Simulation summary

Cd$_2$MgSe$_3$ in Imm2 / r2SCAN+rVV10 / √⟨u_a²⟩ of Mg at 298 K 0.134 angstrom / root-mean-square displacement of magnesium atoms along b at 298 K 0.132 angstrom / Mg c-axis RMS displacement at 298 K 0.138 angstrom / √⟨u_a²⟩ of Cd at 298 K 0.146 angstrom / root-mean-square displacement of cadmium atoms along b at 298 K 0.144 angstrom / Cd c-axis RMS displacement at 298 K 0.153 angstrom
Al$_2$RuFe in I4/mmm / r2SCAN / distance to the convex hull 109 meV/atom / cohesive energy 5.01 eV per atom / density of states at the Fermi level 0.65 per eV per atom / bare electronic specific heat coefficient γ 6.16 mJ/(mol K²) / mass density 6.70 g/cm³
MgBiIO$_6$ in P312 / r2SCAN / rms atomic displacement of bismuth per Cartesian direction at 298 K 0.078 angstrom / rms atomic displacement of magnesium per Cartesian direction at 298 K 0.077 angstrom / rms atomic displacement of iodine per Cartesian direction at 298 K 0.059 angstrom / rms atomic displacement of oxygen per Cartesian direction at 298 K 0.087 angstrom
RuAsP in Pmn2$_1$, $\mathrm{V_{As}}$ / DD-RSH-CAM / acceptor ionization energy (0/−1) 0.41 eV / E$_c$ − ε(0/−1) 0.36 eV
Ti$_3$La$_4$O$_{12}$ in R$\bar{3}$, neutral $\mathrm{V_{Ti}}$, site 6c at 0 0 0.42, Ti-rich / r2SCAN / unrelaxed defect formation energy 16.84 eV / net magnetic moment change Δμ 2 Bohr magnetons
SmOsSi3 in I4mm, 189Os Mössbauer spectrum / r2SCAN / Mössbauer quadrupole coupling of osmium -4.81 mm/s / V$_{zz}$(Os) -6.76 ×10²¹ V/m² / (V$_{xx}$ − V$_{yy}$)/V$_{zz}$ at the Os site 0.00
Ni6Rh5Pt in Immm / r2SCAN / V$_{zz}$(Pt) 2.99 ×10²¹ V/m² / (V$_{xx}$ − V$_{yy}$)/V$_{zz}$ at the Pt site 0.49
V$_5$P$_3$ in P6$_3$/mcm / r2SCAN / lowest plasmon frequency 21.62 eV / bandwidth of hyperbolic dispersion 0.00 eV
Co (0001) on an AlPO$_4$ (10$\bar{1}$2) (berlinite structure) substrate / r2SCAN+rVV10 (remark: this method failed a lab check: a work of adhesion's change between two substrates) / W$_{sep}$ 0.72 J/m² / metal–substrate work of adhesion W$_a$ (not exceeding 2σ_metal) 0.72 J/m² / wetting angle θ 136 °
RhSbS$_3$ in Pnma, $\mathrm{H_{i}}$ / HSE06 (remark: further charges may be stable) / ε(+1/−1) − E$_v$ 1.13 eV / E$_c$ − ε(+1/−1) 0.11 eV
Rh$_2$PdHgO$_6$ in Cmmm / r2SCAN / V$_{zz}$(Hg) 15.2 ×10²¹ V/m² / (V$_{xx}$ − V$_{yy}$)/V$_{zz}$ at the Hg site 0.71 / Hg quadrupolar coupling constant C$_Q$ (absolute value) 142 MHz / highest pure quadrupole resonance frequency of mercury 76.9 MHz
PaMgNa$_2$Se$_4$ in P2/m / r2SCAN+rVV10 / volume 24.6 Å3/atom
HfTe$_5$ in Cmcm, holes / r2SCAN+SOC (remark: The undoped crystal's own electrons and holes change the coefficient by 10 μV/K or more up to 10¹⁹ per cm³ at 300 K, up to 10²⁰ at 600 K and up to 10²⁰ at 900 K, and the second set's often at heavier doping and lower temperature too. Those values, of which some even have their sign reversed, hang on the overlap, and on giving electrons and holes the same relaxation time. r2SCAN can close a real gap. HSE06 gives these bands a gap of 0.06 eV) / peak relaxation-time-normalized power factor at 300 K with S at least 100 μV K⁻¹ in absolute value 8.2 ×10¹⁰ W/(m K² s) / peak relaxation-time-normalized power factor at 600 K with S at least 100 μV K⁻¹ in absolute value 27 ×10¹⁰ W/(m K² s)
PaHg$_2$F$_6$ in P$\bar{3}$1m / r2SCAN / V$_{zz}$(Hg) 1.07 ×10²¹ V/m² / (V$_{xx}$ − V$_{yy}$)/V$_{zz}$ at the Hg site 0.00 / Hg quadrupolar coupling constant C$_Q$ (absolute value) 10.1 MHz / highest pure quadrupole resonance frequency of mercury 5.03 MHz
Ga$_2$ZnIrBa in P4/mmm, iridium-193 Mössbauer spectra / r2SCAN / quadrupole splitting ΔE$_Q$ of Ir -0.21 mm/s / V$_{zz}$(Ir) -1.38 ×10²¹ V/m² / (V$_{xx}$ − V$_{yy}$)/V$_{zz}$ at the Ir site 0.00
HgCu$_4$F$_{12}$ in Immm / r2SCAN / Hg quadrupolar coupling constant C$_Q$ (absolute value) 141 MHz / highest pure quadrupole resonance frequency of mercury 71.0 MHz